r2SCAN predicts that tellurium(001) (Pm-3m, cubic) (16.0 Å thick layer) has a surface energy of 0.2 J/m2.
PBEsol gives the point defect Sn_Ga in zinc-blende gallium(III) nitride (1 out of 16) a lattice constant a of 4.541 Å, a mean distance from the doped site to its 4 nearest neighbours of 2.091 Å and a change in volume per atom of 2.981 %.
r2SCAN predicts that the (10-10) surface of wurtzite GaSb (P63mc) (3.8 Å film) has a surface energy of 0.4 J/m2.
HSE06 predicts that Cs3KAg2SbBi (Pm, monoclinic) (remark: doubtful: it includes the strain energy of another functional's geometry) has an energy of mixing from K4Ag2SbBi and Cs4Ag2SbBi in the Amm2 structure of 6.683 meV/atom.
PBEsol predicts that Ti4Hf2SiGeO16 (I222, orthorhombic) has a density of 5.452 g/cm³, a mean distance to the nearest neighbour of 1.887 Å, a lattice constant a of 5.326 Å, a lattice constant b of 9.691 Å, a lattice constant c of 10.68 Å and a mean distance from Ge to its 6 nearest neighbours of 1.910 Å.
PBE gives CdSnTe2(11-20) (R-3m, rhombohedral) (6.7 Å thick layer) a density of states within about 0.2 eV of the Fermi level of 0.337 states/eV per atom.
PBEsol predicts that the point defect Sb_Se (site 3 of 5) in a sheet of Sn3SSe5 (1 out of 15) has a lattice constant a of 3.775 Å, a lattice constant b of 19.64 Å, a height between the outermost atoms of 3.566 Å, a mean distance from the doped site to its 3 nearest neighbours of 2.895 Å and a change in area per atom of -0.170 %.
PBEsol predicts that the point defect B_Si (next to 1 Ge and 3 Si) in GeSi3 (P-6m2, hexagonal) (1 out of 24) has a lattice constant a of 3.829 Å, a lattice constant c of 12.70 Å, a mean distance from the doped site to its 4 nearest neighbours of 2.110 Å and a change in volume per atom of -2.879 %.